First-principles data

crystal  symmetry  case  functional  result
HfZrO2Se2  R3  gap: G0W0, wavelength: 589, thickness: 500  r²SCAN with independent particles and G0W0's gap, at 589 nm  refractive index at 589 nm, if that lies below the direct gap 2.81; birefringence at 589 nm, if that lies below the direct gap 0.000
cesium dibromoiodate(I)  R-3m, no. 166  -  r2SCAN  electronic permittivity by r2SCAN 3.53
Al2TeS4  I4/m  -  an optimally tuned hybrid (PBE-based, with a spin-orbit correction)  computed excess of the least direct gap over the band gap, by the optimally tuned hybrid 0.29 eV
selenium disulphide  R-3m, no. 166  -  rev-vdW-DF2  volume 21.5 Å³/atom
Mg$_6$Ir$_7$Al$_{16}$  Fm-3m, no. 225  -  r2SCAN  energy of formation -0.70 eV/atom
Li$_6$GeBr$_8$  Fm-3m, no. 225  -  r²SCAN+rVV10  net moment 0.00 μB/atom
MgNi$_3$N  Pm-3m, no. 221  -  PET-OMat  rise of pressure for each kelvin at fixed volume and 300 K by a learned potential 4.78 MPa/K
Fe$_3$GaH  Pm-3m, no. 221  -  r2SCAN  net moment 1.50 μB/atom
gallium orthovanadate  I-4, no. 82  wavelength: 1064  at 1064 nm, r²SCAN carried to HSE06's gap by Miller's rule  phase-matched effective d at 1064 nm in the best direction 0.00 pm/V; phase-matched d²/n³ at 1064 nm 0.00 pm²/V²; powder's d at 1064 nm 1.88 pm/V; largest d for like polarisations at 1064 nm 2.57 pm/V
Ba2Pd4Sb2S  P-3m1  -  r2SCAN  mean absorption of a small sphere in water from 700 to 1350 nm 8.0 μm² per μm³; mean absorption of a small sphere in water from 400 to 700 nm 27.5 μm² per μm³
Ti$_2$CO  R-3m, no. 166  -  r²SCAN+rVV10, from the Fermi surface  mean plasma frequency 5.70 eV
LiAgB$_2$  R3m, no. 160  temperature: 800  PET-OMAD  mean linear thermal expansion from 300 K to 800 K in dynamics under a universal potential 18.9 10⁻⁶/K; largest less least expansion among the cell's axes, from 300 K to 800 K, in dynamics under a universal potential 32.8 10⁻⁶/K
CuTlIn  F-43m, no. 216  -  linear response in PBEsol  electron-phonon coupling λ 0.40
LaW$_3$O$_9$  P-3m1, no. 164  -  r2SCAN  spin polarisation of the current, negative for the minority spin 0.0 %; lowest plasma frequency of any direction 4.00 eV; highest plasma frequency of any direction 4.58 eV; resistivity times mean free path 18.2 10⁻¹⁶ Ω m²; resistivity times mean free path, along the best axis 16.7 10⁻¹⁶ Ω m²; resistivity times mean free path, along the worst axis 22.0 10⁻¹⁶ Ω m²
Q-phase sodium niobium oxide  -  -  r²SCAN+rVV10  lowest optical vibration at Γ 52 cm⁻¹; highest vibration at Γ, with the longitudinal shift 919 cm⁻¹
La$_5$MgPtCu  Amm2, no. 38  -  PBE  volume 29.6 Å³/atom